{"compound": "Fe₆AlGaSi₄", "space_group": "I4/mmm", "method": "WC", "remark": "doubtful: it includes the strain energy of another functional's geometry", "Fe₃AlSi₂–Fe₃GaSi₂ mixing energy (P4/mmm endmembers as reference) [meV/atom]": 0.492}